DFT results

| Formula | Space group | System | Method | Remark | Surface energy [J/m²] | experiment |
|---|---|---|---|---|---|---|
| orthorhombic Hg3 In4 S1 (100) | Cmmm, No. 65 | - | r2SCAN+rVV10 | - | 0.63 | - |
| BaCr2O7 | C2/c | (111) surface, no spin | r2SCAN+U | - | 0.29 | - |
| monoclinic Ag1 Hg1 Sb1 Se2 (100) | P2₁/m, No. 11 | - | r2SCAN+rVV10 | perhaps lowered by a distortion | 0.30 | - |
| monoclinic lithium triniobate (LiNb₃O₈) | P2₁/c, No. 14 | (10-2) surface plane | r2SCAN | - | 0.98 | - |
| orthorhombic thorium digermanide (ThGe₂) | Cmcm, No. 63 | (130) surface plane | r2SCAN | - | 0.98 | - |
| trigonal Au1 Ru2 Sc3 (10-13) | P-3m1, No. 164 | - | r2SCAN | - | 1.86 | - |
| trigonal Te6 Zr5 (11-21) | P-3m1, No. 164 | - | PBEsol | - | 0.84 | - |
| wolframite-type magnesium wolframate (010) | P2/c, No. 13 | - | r2SCAN+rVV10 | - | 0.85 | - |
| cubic Be1 Se4 Zn3 (110) | P-43m, No. 215 | - | r2SCAN | - | 0.44 | - |
| ferroelectric orthorhombic zirconium(IV) oxide (210) | - | - | r2SCAN | - | 1.44 | ZrO2 (monoclinic, P21/c): mean surface energy 3.4 J/m² (surface enthalpy, anhydrous surface, averaged over facets, calorimetry on nanoparticles) |
| Mn3CoSi4 | R3 | (11-20) surface | r2SCAN | - | 1.75 | - |
| HoIrSi2 | Cmcm | (001) surface | r2SCAN | - | 1.41 | - |
| tetragonal Si1 Zr3 (201) | P4₂/n, No. 86 | - | r2SCAN | - | 1.97 | - |
| tetragonal Si1 Te4 Zn2 (105) | I-4, No. 82 | - | r2SCAN+rVV10 | - | 0.56 | - |
| monoclinic O5 Y2 Zr1 (100) | C2/c, No. 15 | - | r2SCAN | - | 1.49 | - |
| MoAlSi | P3212 | (11-22) surface | r2SCAN | - | 2.34 | - |